Simulation summary

The reaction Zn-O + H2O → Zn-OH + H-O of one molecule with one Zn-O bond in ZnSnO3 in non-crystalline form (at one 1.99 Å bond picked as typical, with the attacked Zn bonded to 4 O, and the leaving O to 4 Zn at angles of 90°, 109° and 113° to the bond) was studied in transition-state theory on r2SCAN+rVV10 (remark: not checked against measurements; a learned potential made the glass; other bonds change too; the search is unsure in glasses with a metal; rough, as the saddle's unstable mode wasn't resolved; the energy may include a settling of the glass; no tunnelling or back reaction), where its log10 of the rate per bond in s⁻¹ (in equilibrium with the gas at 1 bar, 400 °C) equals -8.3 and its log10 of the rate per bond in s⁻¹ (in equilibrium with the gas at 1 bar, 900 °C) equals -2.9.

Within transition-state theory on r2SCAN+rVV10, the reaction Ge-Se + H2S → Ge-SH + H-Se of one molecule with one Ge-Se bond in GeSe2 in non-crystalline form (at one 2.39 Å bond picked as typical, with the attacked Ge bonded to 4 Se, and the leaving Se to 1 Se and 1 Ge at an angle of 102° to the bond) (remark: not checked against measurements; a learned potential made the glass; may be several orders of magnitude too high; the highest of 3 saddles; includes a lasting rearrangement of the glass; no tunnelling or back reaction) is found to have a log10 of the rate per bond in s⁻¹ (in equilibrium with the gas at 1 bar, 25 °C) of -19.2.

The reaction Si-H + HBr → Si-Br + H2 of one molecule with one Si-H bond in a-Si:H supercell of composition H12Si108 (hydrogen atomic fraction 10%) (at one 1.49 Å bond picked for a low transition state, with the attacked Si bonded to H at 1.49, Si at 2.37, Si at 2.42 and Si at 2.48 Å, and the leaving H to 1 Si) was studied in transition-state theory on r2SCAN+rVV10 (remark: not checked against measurements; a learned potential made the glass; other bonds change too; some cells of the glass have a lower form; may be several orders of magnitude too high; the highest of 3 saddles; a higher saddle may lie on the way; the gap nearly closes, so one determinant may be unreliable; no tunnelling or back reaction), where its log10 of the rate per bond in s⁻¹ (in equilibrium with the gas at 1 bar, 25 °C) equals 1.0.

Within transition-state theory on r2SCAN+rVV10, the reaction Si-O + NH3 → Si-NH2 + H-O of one molecule with one Si-O bond in Hf2Si2O5N2 in non-crystalline form (at one 1.65 Å bond picked as typical, with the attacked Si bonded to 2 O and 2 N, and the leaving O to 1 Si and 2 Hf at angles of 85° and 133° to the bond) (remark: not checked against measurements; a learned potential made the glass; other bonds change too; the search is unsure in glasses with a metal; the highest of 2 saddles; includes a lasting rearrangement of the glass; a higher saddle may lie on the way; no tunnelling or back reaction) is found to have a log10 of the rate per bond in s⁻¹ (in equilibrium with the gas at 1 bar, 400 °C) of -18.2 and a log10 of the rate per bond in s⁻¹ (in equilibrium with the gas at 1 bar, 900 °C) of -8.3.

The reaction Ga-O + H2O → Ga-OH + H-O of one molecule with one Ga-O bond in InGaZnO4 in non-crystalline form (at one 1.84 Å bond picked as typical, with the attacked Ga bonded to 4 O, and the leaving O to 2 Ga and 1 Zn at angles of 118° and 122° to the bond) was studied in transition-state theory on r2SCAN+rVV10 (remark: not checked against measurements; a learned potential made the glass; other bonds change too; the search is unsure in glasses with a metal; the attacked bond doesn't fully break; includes a lasting rearrangement of the glass; no tunnelling or back reaction), where its log10 of the rate per bond in s⁻¹ (in equilibrium with the gas at 1 bar, 400 °C) equals -5.3 and its log10 of the rate per bond in s⁻¹ (in equilibrium with the gas at 1 bar, 900 °C) equals -1.0.

The reaction Si-O + NH3 → Si-NH2 + H-O of one molecule with one Si-O bond in ZrSiO4 in non-crystalline form (at one 1.68 Å bond picked as typical, with the attacked Si bonded to 4 O, and the leaving O to 2 Si and 1 Zr at angles of 87° and 123° to the bond) was studied in transition-state theory on r2SCAN+rVV10 (remark: not checked against measurements; a learned potential made the glass; other bonds change too; may be several orders of magnitude too high; the search is unsure in glasses with a metal; the highest of 3 saddles; rough, as the saddle's unstable mode wasn't resolved; a higher saddle may lie on the way; no tunnelling or back reaction), where its log10 of the rate per bond in s⁻¹ (in equilibrium with the gas at 1 bar, 25 °C) equals -35.0.

The reaction Si-O + H2S → Si-SH + H-O of one molecule with one Si-O bond in Si2N2O in non-crystalline form (at one 1.64 Å bond picked as typical, with the attacked Si bonded to 1 O and 3 N, and the leaving O to 2 Si at an angle of 133° to the bond) was studied in transition-state theory on r2SCAN+rVV10 (remark: not checked against measurements; a learned potential made the glass; other bonds change too; the attacked bond doesn't fully break; no tunnelling or back reaction), where its log10 of the rate per bond in s⁻¹ (in equilibrium with the gas at 1 bar, 400 °C) equals -24.8 and its log10 of the rate per bond in s⁻¹ (in equilibrium with the gas at 1 bar, 900 °C) equals -12.2.